Calculated properties

Al1 O6 Sc2 Ti1 (R32)
functional: PBE
mean electron mass: 1.77 m_e